Computed values

a Si dangling bond (backed by two Si and one Ge) near the interface of HfO2/SiO2 on Si0.75Ge0.25(001) strained to Si, 0.4 Å into the Si0.75Ge0.25 from interface 1, the upper (001) face of Si0.75Ge0.25 against SiO2, total charge -1, reaction: Si-H → H in one of that atom's back bonds | r2SCAN meta-GGA (remark: one path at one site in one model; the bonds that change differ from those named; the same calculation in HSE06 missed its lab check) | energy of the transition state relative to the neutral passivated site alone and an electron at the conduction edge of Si0.75Ge0.25: 2.05 eV | energy of the final state relative to the neutral passivated site alone and an electron at the conduction edge of Si0.75Ge0.25: 1.73 eV